crystal; symmetry; case; functional; remark; result
TiSi2; Fddd; Si-site vanadium; r2SCAN; not checked against measurements; heat of solution of vanadium (references: bulk V and bulk Si) 1.16 eV
Ni2Al3; P-3m1; Al-site Au (Au_Al), most stable of the symmetry-inequivalent sites; RPBE on r2SCAN geometries; not checked against measurements; heat of solution of gold (references: bulk Au and bulk Al) 0.98 eV
a-Al3O3N; -; one N2 molecule, most favorable site in one cell, center to nearest glass atom 1.58 Å before insertion, shortest contact after insertion 2.13 Å for N–Al; r2SCAN on r2SCAN+rVV10 geometries; "not checked against measurements; a learned potential made the glass; bonds of the glass change; for the intact gas, which may also react with the glass"; dissolution energy (referenced to the free gas, negative if favorable) 1.97 eV
Ta4N3; I4/mmm; N-site Ru (Ru_N), defect rock-salt structure with ordered vacancies, lowest of the crystallographically distinct sites; r2SCAN; "not checked against measurements; the ideal crystal is unstable in this method"; solution energy of Ru relative to bulk Ru and N2 7.81 eV
ZrB2; P6/mmm; interstitial Mn; r2SCAN; "not checked against measurements; may not be converged with the cell's size; it pushes an atom of B off its site"; E_sol(Mn) vs. bulk Mn 8.02 eV
Pd2Si; P-62m; Pd-site Ti (Ti_Pd), most stable of the symmetry-inequivalent sites; RPBE on r2SCAN geometries; not checked against measurements; heat of solution of titanium (references: bulk Ti and bulk Pd) 0.10 eV
TiSi; Pnma; Ti-site Mn (Mn_Ti); r2SCAN; not checked against measurements; heat of solution of manganese (references: bulk Mn and bulk Ti) 1.69 eV
Mo2C; Pbcn; Bi on Mo's site, rich limits set by the pure elements or spontaneous vacancies, ignoring other compounds; optB86b-vdW on r2SCAN geometries; not checked against measurements; "heat of solution of bulk bismuth at the Mo-rich limit 5.22 eV; heat of solution of bulk bismuth at the C-rich limit 4.95 eV"
Ti2AlN; P63/mmc; Ti-site Ag (Ag_Ti); r2SCAN; not checked against measurements; heat of solution of silver (references: bulk Ag and bulk Ti) 3.39 eV
NbAl3; I4/mmm; one S atom captured by the Al monovacancy, energetically preferred Al site, S adjacent to 4 Nb and 8 Al, includes forming the vacancy, S2 gas as the sulfur source, removed atom going to pure aluminum; RPBE on rescaled r2SCAN geometries; not checked against measurements; "E_sol (no ZPE) 1.41 eV; dissolution energy with r2SCAN zero-point correction 1.43 eV"
AuAl2; Fm-3m; Au-site Fe (Fe_Au), rich limits from the elemental reference phases or the onset of spontaneous vacancy formation, neglecting secondary compound phases; r2SCAN; not checked against measurements; "heat of solution of bulk iron at the Au-rich limit 1.51 eV; heat of solution of bulk iron at the Al-rich limit 0.06 eV"
MoP; P-6m2; P-site Ga (Ga_P), rich limits from the elemental reference phases or the onset of spontaneous vacancy formation, neglecting secondary compound phases; PBEsol on r2SCAN geometries; not checked against measurements; "heat of solution of bulk gallium at the Mo-rich limit 0.07 eV; heat of solution of bulk gallium at the P-rich limit 1.59 eV"